Simulation summary

PtNi7 (P-6m2, #187), +2.4% biaxial strain in (0001), no Poisson relaxation / r2SCAN (remark: doubtful) / E_strained − E_unstrained: 18.32 meV/atom
AgCNSe (Pnnm, #58), +2.4% biaxial strain in (010), no Poisson relaxation / SevenNet-l3i5 (machine-learned potential) / E_strained − E_unstrained: 1.936 meV/atom / mean in-plane normal stress in the tension-positive convention: 0.479 GPa
Fe3Co2Ni7 (C2, #5), under biaxial strain of -1% in the (001) plane / PET-OMat-S (machine-learned potential) / E_strained − E_unstrained: 2.865 meV/atom / mean in-plane normal stress in the tension-positive convention: -4.275 GPa
Ca6AlSnO2 (Fm-3m, #225), under biaxial strain of +3% in the (001) plane / PET-MAD-S 1.6 (machine-learned potential) / E_strained − E_unstrained: 13.05 meV/atom / mean in-plane normal stress in the tension-positive convention: 2.894 GPa
ordered Mg0.5Zn0.5Pt3 (Fm-3m, #225), under biaxial strain of -1.6% in the (111) plane / PET-OMAD-S (machine-learned potential) / E_strained − E_unstrained: 8.876 meV/atom / mean in-plane normal stress in the tension-positive convention: -6.069 GPa
NbTe4 (P4/mcc), +0.75% biaxial strain in the (100) plane / PBEsol / E_strained − E_unstrained: 0.472 meV/atom / mean in-plane normal stress in the tension-positive convention: 0.533 GPa
laitakarite (Bi4Se3) (R-3m, #166), ε_[11-20] = +2.4%, uniaxial / r2SCAN+D3(BJ)-ATM / E_strained − E_unstrained: 2.837 meV/atom / uniaxial normal stress (compression negative): 1.221 GPa
Au6CuAl2 (C2/m, #12), under biaxial strain of +3.6% in the (001) plane / MACE-MPA-0 (machine-learned potential) / E_strained − E_unstrained: 11.85 meV/atom / mean in-plane normal stress in the tension-positive convention: 3.090 GPa
ZrTi3Si3Ge (Pm, #6), [100]–[010] shear strain: +5.4% / PET-MAD-S 1.6 (machine-learned potential) / E_strained − E_unstrained: 10.37 meV/atom / shear stress: 3.981 GPa
H-type lanthanum disilicate, ε_[010] = -1.6%, uniaxial / r2SCAN / E_strained − E_unstrained: 1.675 meV/atom / uniaxial normal stress (compression negative): -2.573 GPa
Cs2InH5 (P4/mmm), -1% uniaxial strain along [110] / MACE-MPA-0 (machine-learned potential) / E_strained − E_unstrained: 0.115 meV/atom / uniaxial normal stress (compression negative): -0.162 GPa
Cu4Cd2SnSiS2Se6 (Cm), +3% uniaxial strain along [001] / SevenNet-l3i5 (machine-learned potential) / E_strained − E_unstrained: 3.279 meV/atom / uniaxial normal stress (compression negative): 1.512 GPa